With r2SCAN+rVV10, we obtain for a freestanding (111)-oriented monoclinic HfO2 (P21/c) thin film with a thickness of 5 cation layers (-1.5% in-plane biaxial strain, unpassivated) (remark: not checked against measurements) a mean cation Bader charge in cation layer 1 (counted from the surface, mean of both faces) of 2.62 e, a mean cation Bader charge in cation layer 2 (counted from the surface, mean of both faces) of 2.65 e and a mean cation Bader charge in cation layer 3 (counted from the surface, mean of both faces) of 2.65 e.
Calculations on a freestanding (111)-oriented film of cubic ZrO2 (P-43m, 5 cation layers thick) (at +3% biaxial strain, bare, held to its symmetry) with r2SCAN+rVV10 (remark: not checked against measurements; keeps its phase only while its symmetry is held) yield a mean cation Bader charge in cation layer 1 (counted from the polarization's positive face) of 2.67 e, a mean cation Bader charge in cation layer 2 (counted from the polarization's positive face) of 2.70 e, a mean cation Bader charge in cation layer 3 (counted from the polarization's positive face) of 2.70 e, a mean cation Bader charge in cation layer 4 (counted from the polarization's positive face) of 2.70 e and a mean cation Bader charge in cation layer 5 (counted from the polarization's positive face) of 2.66 e.